Simulation summary

Cs<sub>2</sub>Co<sub>2</sub>O<sub>5</sub> (R32, #155) by r2SCAN+U+rVV10 → density 3.96 g/cm³
Th<sub>3</sub>P<sub>2</sub> (I4<sub>1</sub>/amd, #141) by r2SCAN meta-GGA → volume 28.6 Å³/atom
2H-MoTe2 (P63/mmc) by rev-vdW-DF2 → density 7.66 g/cm³, energy above competing phases -77 meV/atom; vs experiment: density 7.7 g/cm³ (hexagonal, 298 K)
NbWReC (P4/nmm, #129) by r2SCAN meta-GGA → shear modulus 191 GPa, Young's modulus 480 GPa
Pd<sub>6</sub>PtHg<sub>2</sub>Tl (Cmmm, #65) by r2SCAN meta-GGA → theoretical band gap 0.00 eV
NaBaAs (P63/mmc) by DFT (PBE) → formation energy -0.83 eV/atom
Co3Ni2Rh (P-62m) by r2SCAN+rVV10 → largest atomic moment 2.02 μB, magnetisation 1.40 T, size of the spin polarisation at Fermi level 40 %, lead of parallel spins over the best other order 153 meV per magnetic atom
CsMoTeO6 (Imma) by DFT (PBE) → theoretical band gap 0.00 eV